Simulation summary

With r²SCAN shifted to the HSE06 gap, we obtain for half-Heusler HfPtGe a static index of refraction (electronic only) of 3.77, a high-frequency relative permittivity of 14.2, a n(589 nm) of 4.61, a direct absorption edge (α = 1 μm⁻¹) of 2.00 eV, a computed blueshift of the absorption onset from the bandgap of 0.50 eV and a direct absorption edge (α = 10 μm⁻¹) of 2.42 eV.
With r²SCAN+rVV10, we obtain for Y2Se2S (space group C2/m) a volume per atom of 28 Å3/atom.
With DFT (r2SCAN), we obtain for BaIr2GeP (space group I4mm) a formation energy from the elements of -0.9 eV atom⁻¹.
With DFT (r2SCAN), we obtain for CaTiNi2 (space group P4/mmm) a volume per atom of 16 Å3/atom.
With DFT (r2SCAN), we obtain for K2HgCl4·H2O (space group Pbam) a stiffness matrix element C44 of 8.1 GPa, a stiffness matrix element C55 of 7.9 GPa and a stiffness matrix element C66 of 10.0 GPa.
With DFT (r2SCAN), we obtain for Sr2Mn2Cu15 (space group R-3m) a formation energy from the elements of 0.0 eV atom⁻¹.
Calculations on 8-MnP4 with r²SCAN shifted to the HSE06 gap yield a computed blueshift of the absorption onset from the bandgap of 0.25 eV, a direct absorption edge (α = 10 μm⁻¹) of 2.49 eV, an α_dir(589 nm) of 4.8 per μm and an ideal solar cell efficiency η (thickness L = 0.5 μm, direct absorption) of 23.8 %.
With r²SCAN+U shifted to the HSE06 gap, we obtain for BaLa3Cr3TiO12 (space group P2/c) a refractive index at 589 nm in a direction 42° from the a axis of 2.28, a n at 589 nm along the indicatrix axis 42° from the crystallographic c axis of 2.30 and a RI at 589 nm (along b) of 2.31.
With DFT (r2SCAN), we obtain for AgPtPuO6 (space group P-31c) a nearest-neighbour Pt–O distance of 2.01 angstrom, a nearest-neighbour Pu–O distance of 2.04 angstrom and a nearest-neighbour Ag–O distance of 2.35 angstrom.
With DFT (r2SCAN), we obtain for Ba2Au2Al6Si3 (space group I4mm) a Bader partial charge averaged over Ba sites of 1.19 e, a Bader partial charge averaged over Au sites of -3.02 e, a Bader partial charge averaged over Al sites of 1.59 e and a Bader partial charge averaged over Si sites of -1.96 e.
Calculations on Ba3Rh2MoO9 (space group P6_3/mmc) with DFT (r2SCAN) yield a m_e* of 7.80 m_e.
With r²SCAN + SOC, we obtain for C24H18Cl2N2PdS2 (space group P-1) a r²SCAN bandgap including SOC of 1.37 eV.